Calculated properties

Task: estimate the LAK result for IrPt2NiSi2 [R-3m].
Answer: calculated energy gap 0.00 eV

Q: What does PBEsol give for monoclinic ordered NiSi0.25Ge0.75 [Cm] (ε_[100] = -1.6%, uniaxial)?
A: The calculated energy gap is 0.00 eV.

Task: estimate the r2SCAN result for GeSi2C3 [P63mc].
Answer: calculated energy gap 2.07 eV

Q: What does HSE06 give for trigonal ordered SnS0.5Se1.5 [P3m1] (same cell size and shape as Pt2SSe3)?
A: The calculated energy gap is 0.00 eV.

Q: What does HSE06@PBE give for trigonal ordered Ga0.75Al0.25N [P3m1] (ε_[0001] = +1%, uniaxial)?
A: The calculated energy gap is 3.29 eV.
As measured, Ga0.75Al0.25N (alloy, amorphous) has an optical gap of 4.1 eV (film, from transmission cutoff near 300 nm, UV-visible transmission).

Q: What does r2SCAN+rVV10 give for W4Se7Te [P3m1] (-3.6% biaxial strain in the (0001) plane, other dimensions held)?
A: The calculated energy gap is 0.79 eV.

Q: What does PBEsol give for cubic ordered Mo0.875W0.125 [Im-3m] (ε_[001] = -2%, uniaxial)?
A: The calculated energy gap is 0.00 eV.

Q: What does LDA give for monoclinic ordered In0.5Ga0.5ClBr [C2/m] (biaxially strained by -1% in the (100) plane)?
A: The calculated energy gap is 1.68 eV.